[r2SCAN+rVV10] wurtzite Al0.67Sc0.33N(0001) film sandwiched between two Mo(110) electrodes under short-circuit boundary conditions, 8 cation planes thick, ordered alloy with zigzag chains of the rarer cation, bcc Mo strained to fit the film, abrupt single-domain model, with 1/3 N added for each outermost cation at its top interface, polarized toward the top interface, at the interface that the polarization points away from (remark: not checked against measurements): areal density of contacts from the film's Sc to the electrode's Mo = 15.7 per nm², shortest length of contacts from the film's Sc to the electrode's Mo = 2.75 Å, mean length of contacts from the film's Sc to the electrode's Mo = 3.28 Å